Calculations on CH$_{3}$O* on dmpd-precovered Ru(0001) (1.3 dmpd/nm²) (1.59 nm² cell, dmpd: 2,4-dimethylpentadienyl) with r2SCAN+rVV10//rev-vdW-DF2 (remark: the same calculation in rev-vdW-DF2 missed its lab check on clean surfaces; the clean surface's cell may differ in width) yield an adsorption energy difference from the bare surface (positive if weaker) of 0.14 eV.